Simulation summary

Ni4 Pb3 Sn1 (Pmmn), (112)-oriented surface, nonmagnetic calculation
functional: r²SCAN
work function Φ: 4.1 eV

Au2 Ga2 Zn1 (P-3m1)
functional: r²SCAN
density ρ: 11.15 g/cm3
signed distance to the hull of all other phases (positive above): 61 meV/atom
cohesive energy per atom: 2.97 eV per atom
total density of states (TDOS) at E_F: 0.24 per eV per atom